* B20 AlPt (001), 9.7 Å thick film: vdW-DF2 (remark: doubtful: it includes the strain energy of another functional's geometry) surface formation energy 1.01 J m⁻²
* As2BIn3Sb2 (010) [#8], 8.4 Å thick film: r2SCAN surface formation energy 0.44 J m⁻²
* AgInS2 (100) [#31], 10.3 Å thick film: r2SCAN+D4 surface formation energy 0.41 J m⁻²
* Co2Fe3 (110) [#123], 7.9 Å thick film: SevenNet-l3i5 (machine-learned potential) surface formation energy 2.37 J m⁻²
* Nb8Sn (100) [#139], 9.8 Å thick film: HSE12 (remark: doubtful: it includes the strain energy of another functional's geometry) surface formation energy 2.76 J m⁻²
* Ni2Pd (100) [#71], 3.9 Å thick film: MACE-MPA-0 (machine-learned potential) surface formation energy 1.93 J m⁻²
* Pt3W (10-10) [#194], 9.5 Å thick film: HSE06 (remark: doubtful: it includes the strain energy of another functional's geometry) surface formation energy 1.94 J m⁻²
* Pu2Pd2In [P4/mbm], (100) surface, 3.7 Å film: HSE06 (remark: not the ground state; doubtful: it includes the strain energy of another functional's geometry) surface formation energy 1.08 J m⁻²
* VPd2Cu [P4/mmm], (110) surface, 5.8 Å film: HSE06 (remark: doubtful: it includes the strain energy of another functional's geometry) surface formation energy 1.75 J m⁻²
* AgPRb2S4 (100) [#2], 11.5 Å thick film: r2SCAN surface formation energy 0.28 J m⁻²
* As2CsKZn2 (11-20) [#164], 6.3 Å thick film: r2SCAN surface formation energy 0.45 J m⁻²
* WRhPt [I4mm], (100) surface, 4.1 Å film: PBEsol surface formation energy 2.95 J m⁻²
* AsGaIn4P4 (100) [#44], 8.2 Å thick film: TM (remark: doubtful: it includes the strain energy of another functional's geometry) surface formation energy 0.67 J m⁻²
* CaMnOS (100) [#36], 5.6 Å thick film: r2SCAN+rVV10 (remark: not the ground state; doubtful: it includes the strain energy of another functional's geometry) surface formation energy 1.02 J m⁻²
* Mo4Zr (100) [#87], 7.2 Å thick film: SG4 (remark: doubtful: it includes the strain energy of another functional's geometry) surface formation energy 2.83 J m⁻²
* CuGe2PdSr (100) [#119], 4.3 Å thick film: LDA (remark: doubtful: it includes the strain energy of another functional's geometry) surface formation energy 1.06 J m⁻²
* AsBi3Se2 (010) [#15], 20.7 Å thick film: HSE06 (remark: doubtful: it includes the strain energy of another functional's geometry) surface formation energy 0.14 J m⁻²
* K2MgSnTe4 (100) [#121], 4.3 Å thick film: PBEsol surface formation energy 0.21 J m⁻²
* Ca3Sr4 (110) [#139], 9.7 Å thick film: PET-MAD-S 1.6 (machine-learned potential) surface formation energy 0.44 J m⁻²
* In2S3 (100) [#44], 11.8 Å thick film: HSE06 surface formation energy 0.35 J m⁻²
* CNb2Ti (10-10) [#194], 8.0 Å thick film: r2SCAN+SOC (remark: doubtful: it includes the strain energy of another functional's geometry) surface formation energy 2.67 J m⁻²
* AlIrPdZr (110) [#216], 4.5 Å thick film: PET-OMat-S (machine-learned potential) surface formation energy 1.31 J m⁻²
* Ag2Au3In (11-20) [#187], 4.4 Å thick film: HSE06 (remark: doubtful: it includes the strain energy of another functional's geometry) surface formation energy 0.80 J m⁻²
* CaCuSb (11-20) [#194], 6.6 Å thick film: HSE03+SOC (remark: doubtful: it includes the strain energy of another functional's geometry) surface formation energy 0.90 J m⁻²
* MnSbTi (11-20) [#194], 6.7 Å thick film: PET-OMat-S (machine-learned potential) surface formation energy 0.90 J m⁻²
* O7Sr2V2 (110) [#12], 11.8 Å thick film: LDA+U (remark: doubtful: it includes the strain energy of another functional's geometry) surface formation energy 0.69 J m⁻²
* CoGeV (010) [#62], 7.3 Å thick film: r2SCAN surface formation energy 2.45 J m⁻²
* AgMnZn (110) [#129], 5.9 Å thick film: HSE06 (remark: doubtful: it includes the strain energy of another functional's geometry) surface formation energy 1.41 J m⁻²
* Ba2PrSbO6 [R-3], (10-10) surface, 3.5 Å film: PBEsol+SOC surface formation energy 0.93 J m⁻²
* AsPd2Se (001) [#14], 8.5 Å thick film: r2SCAN surface formation energy 0.82 J m⁻²
* Ir4Ru (100) [#87], 15.1 Å thick film: PET-OMAD-S (machine-learned potential) surface formation energy 3.46 J m⁻²
* Ga5InN6 (100) [#5], 4.9 Å thick film: PBEsol surface formation energy 1.89 J m⁻²